DFT results

Q: What does HSE06 on r2SCAN geometries give for a Zn atom (bonded to 5 O; 3.39 Å from the defect) at an O vacancy (charge +2; the missing O was bonded to 2 In, 1 Ga and 1 Zn; nearest metals Ga at 2.2 Å, Zn at 2.4 Å, In at 2.4 Å, In at 3.0 Å and Zn at 3.4 Å) in amorphous InGaZnO4 (remark: such values missed their lab check; a learned potential made the glass)?
A: The ⁶⁷Zn NMR quadrupolar coupling parameter C_Q is 15.4 MHz.